Simulation summary

crystal; case; method; remark; result
Ga(OH)2(H2O)-AsH2 + HO2⁻ reaction in aqueous solution (Ga–As bond oxidation, GaAs cluster model); 3 extra explicit H2O, [etchant] = 1 M, multistep oxidation, not the lowest path found; PBE0-D3(BJ)/SMD//B3LYP-D4; "this method missed its lab check; the metal has fewer neighbors than in many solids, so may react far more easily than its film; the metal may hold too few waters; ωB97M-V's barriers on metals are below measured ones"; ΔG‡ at 25 °C (maximum rise in G from the reactants or any prior minimum) 93.9 kJ/mol
amorphous In-Zn oxide (In:Zn = 5:1); "O atom (bonded to 4 In; 3.45 Å from the defect) at an O vacancy (charge +2; the missing O was bonded to 4 In; nearest metals In at 2.1 Å, In at 2.4 Å, In at 2.6 Å, In at 3.1 Å and In at 3.1 Å)"; r²SCAN; "such values missed their lab check; a learned potential made the glass"; "¹⁷O NMR quadrupolar coupling parameter C_Q -2.97 MHz; quadrupolar asymmetry parameter ηQ 0.72"